Calculated properties

With DFT (r2SCAN), we obtain for a platinum-for-nickel substitution (Pt_Ni) in B20 NiSi (P2_13, cubic) (1 out of 16) a cell parameter a of 4.494 Å, an avg. dopant–NN distance (7 neighbors) of 2.500 Å and a relative change in mean atomic volume of 2.013 %.